{"compound": "ScSeF", "space_group": "No. 12", "system": "under biaxial strain of +2.25% in the (001) plane", "method": "HSE06+D3", "lattice constant a [Å]": 9.611, "lattice constant b [Å]": 3.822, "lattice constant c [Å]": 6.326, "density [g/cm³]": 4.322, "mean distance to the nearest neighbour [Å]": 2.328, "shortest distance from F to its first shell of neighbours [Å]": 2.179}
{"compound": "InAl₂NSb₂", "space_group": "No. 8", "method": "r²SCAN", "lattice constant a [Å]": 13.92, "lattice constant b [Å]": 3.138, "lattice constant c [Å]": 6.640, "density [g/cm³]": 5.072, "mean distance to the nearest neighbour [Å]": 2.323, "β of the conventional cell [°]": 105.8}
{"compound": "Si₅C", "space_group": "No. 156", "method": "r²SCAN", "lattice constant a [Å]": 3.597, "lattice constant c [Å]": 8.977, "density [g/cm³]": 2.516, "mean distance to the nearest neighbour [Å]": 2.130}
{"compound": "Fe₃PtPd₂", "space_group": "No. 65", "method": "PBEsol", "lattice constant a [Å]": 3.786, "lattice constant b [Å]": 11.34, "lattice constant c [Å]": 3.707, "density [g/cm³]": 12.00, "mean distance to the nearest neighbour [Å]": 2.644}